interfacial F in the Rh(111)/N-TiN(111) coincidence interface (N-terminated TiN), most stable site, solute coverage 1 atom per 1.00 nm², 16:13 coincidence cell, 13.9° rotation, TiN strained -0.4% and -0.4%; DFT-r2SCAN (remark: an idealized interface, with no sites tried inside the TiN; a lower, rearranged form isn't counted); distance from the F solute to the nearest Rh atom 2.19 Å; distance from the F solute to the nearest N atom 2.60 Å; Bader charge of the F solute -0.68 e; F solute Voronoi volume 13.1 Å3